Computed values

Sc5MgIn3 (P6_3/mcm) / PBEsol / formation enthalpy: -0.4 eV atom⁻¹